Within DFT-LDA, hexagonal yttrium disilicide (P6/mmm) is found to have an E_form of -0.6 eV atom⁻¹.

Hf2NbC3 (P-3m1) was studied in LAK (remark: doubtful: it includes the strain energy of another functional's geometry), where its E_form equals -1.0 eV atom⁻¹.

Within PET-OMat-S (machine-learned potential), cubic Sr₂AuSb (Fm3̄m) is found to have an E_form of -0.9 eV atom⁻¹.

Within WC, monoclinic K₂ZnZrS₄ (P2/m) is found to have an E_form of -1.3 eV atom⁻¹.

Within r2SCAN meta-GGA, AuCuGa2Se4 (I-42m) is found to have an E_form of -0.5 eV atom⁻¹.

Within PET-OMat-S (machine-learned potential), A15 Ta₃Au is found to have an E_form of -0.1 eV atom⁻¹.

h-BN (P63/mmc) was studied in RPA@r2SCAN, where its E_form equals -1.3 eV atom⁻¹. In the lab, it shows a formation enthalpy of -254.4 kJ/mol (hexagonal, 298 K).

Within DFT (PBEsol), monoclinic Li₂ScYSe₄ (P2/m) is found to have an E_form of -1.7 eV atom⁻¹.

Within HSE06 hybrid DFT, B19 CdAu (Pmma) (remark: doubtful: it includes the strain energy of another functional's geometry) is found to have an E_form of -0.2 eV atom⁻¹. In experiments on CdAu (phase not stated), the formation enthalpy is -9.28 kcal/mol (298.15 K).

tetragonal CsKOsO₄ (I4̄) was studied in DFT (PBEsol), where its E_form equals -1.4 eV atom⁻¹.

rhombohedral ZrSn₂N₄ (R3m) was studied in r2SCAN meta-GGA (remark: doubtful: two programs disagree under PBEsol), where its E_form equals -0.5 eV atom⁻¹.

rhombohedral Zn₇S₃SeTe₃ (R3m) was studied in PET-OMat-S (machine-learned potential), where its E_form equals -0.6 eV atom⁻¹.

Within HSE06 hybrid DFT, monoclinic K₂SCl₆ (C2/m) is found to have an E_form of -1.0 eV atom⁻¹.

orthorhombic Hf₂ZrTaSi₂ (Fmm2) was studied in HSE06 hybrid DFT, where its E_form equals -0.8 eV atom⁻¹.

Within r2SCAN+D3(BJ), trigonal NbSnSSe₃ (P3m1) is found to have an E_form of -0.7 eV atom⁻¹.

Within PET-OMAD-S (machine-learned potential), triclinic AgGaCl₃Br (P1) is found to have an E_form of -0.9 eV atom⁻¹.

triclinic TlPS₂TeSe (P1) was studied in PET-OMAD-S (machine-learned potential), where its E_form equals -0.1 eV atom⁻¹.

trigonal CaRhO₆Cl (P312) was studied in LAK, where its E_form equals -0.8 eV atom⁻¹.

In6AlSb7 (R3m) was studied in DFT (PBEsol), where its E_form equals -0.1 eV atom⁻¹.

tetragonal HgAg₂SiTe₄ (I4̄2m) was studied in r2SCAN meta-GGA, where its E_form equals -0.1 eV atom⁻¹.

tetragonal Tl₂MgSiS₄ (I4̄2m) was studied in AM05, where its E_form equals -0.7 eV atom⁻¹.

TiRhCu (C2/c) was studied in vdW-DF-C09 (remark: doubtful: it includes the strain energy of another functional's geometry), where its E_form equals -0.5 eV atom⁻¹.

Within PET-OMat-S (machine-learned potential), Ni2CuGa (I-4m2) is found to have an E_form of -0.2 eV atom⁻¹.

monoclinic Sc₄InAlN₆ (C2/m) was studied in rev-vdW-DF2 (remark: doubtful: it includes the strain energy of another functional's geometry), where its E_form equals -1.6 eV atom⁻¹.

tetragonal MgHfN₂ (I4₁/amd) was studied in SCAN+rVV10, where its E_form equals -1.8 eV atom⁻¹.

trigonal Pb₄Cd₂Se₅Te (P3̄m1) was studied in BEEF-vdW, where its E_form equals -0.5 eV atom⁻¹.

rhombohedral In₄Al₃Sb₇ (R3m) was studied in SOGGA11, where its E_form equals 0.0 eV atom⁻¹.

orthorhombic Ag₂CdGeSe₂Te₂ (Fmm2) was studied in DFT (PBEsol), where its E_form equals -0.2 eV atom⁻¹.

Sr2CdBi2 (Cmc21) was studied in optB88-vdW, where its E_form equals -0.8 eV atom⁻¹.

Ga2PSb (R3m) was studied in r2SCAN meta-GGA, where its E_form equals -0.3 eV atom⁻¹.

rhombohedral Fe₂Ni₂Al (R3̄m) was studied in r2SCAN meta-GGA, where its E_form equals -0.2 eV atom⁻¹.

Within r2SCAN+D3(BJ), trigonal ZrTi₂S₃Se₃ (P3m1) is found to have an E_form of -1.5 eV atom⁻¹.